{"compound": "Fe8HfTa3", "space_group": "R3m, No. 160", "method": "DFT-r2SCAN", "μ_0M [T]": 1.13, "spin polarisation P(E_F) [%]": 33}
{"compound": "Ni7P4Zr3", "space_group": "C2/m, No. 12", "method": "DFT-r2SCAN", "absorption cross section per unit volume of a small sphere in water from 400 to 700 nm [μm²/μm³]": 13, "absorption cross section per unit volume of a small sphere in water from 700 to 1350 nm [μm²/μm³]": 4.6}
{"compound": "AlGe6SiTi4", "space_group": "I-4m2, No. 119", "method": "DFT-r2SCAN", "average atomic basin volume of titanium from Bader analysis [Å3]": 10.6, "average atomic basin volume of aluminum from Bader analysis [Å3]": 10.3, "average atomic basin volume of germanium from Bader analysis [Å3]": 19.7, "average atomic basin volume of silicon from Bader analysis [Å3]": 16.9}
{"compound": "Br3MnN", "space_group": "C2/m, No. 12", "method": "r2SCAN+U+rVV10", "net spin moment [μB per atom]": 0.0}
{"compound": "MgSb4Se7", "space_group": "P-3m1, No. 164", "method": "r2SCAN+rVV10", "Sb 5s electron count per atom (filled states)": 1.9, "band center ε_5s − E_VBM of occupied Sb states [eV]": -8.76, "Sb 5p electron count per atom (filled states)": 2.5, "Se 4p electron count per atom (filled states)": 4.6, "band center ε_4p − E_VBM of occupied Se states [eV]": -3.15}
{"compound": "Ag3PdSr2", "space_group": "Pmm2, No. 25", "method": "DFT-r2SCAN", "absorption cross section per unit volume of a small sphere in water from 400 to 700 nm [μm²/μm³]": 28, "absorption cross section per unit volume of a small sphere in water from 700 to 1350 nm [μm²/μm³]": 9.0}
{"compound": "Ru6SnY12", "space_group": "Im-3, No. 204", "method": "DFT-r2SCAN", "net spin magnetisation including spin-orbit coupling [μB per formula unit]": 2.10}
{"compound": "TbBi2O4I", "space_group": "P4/mmm", "method": "DFT-r2SCAN", "heat of formation [eV atom⁻¹]": -2.1}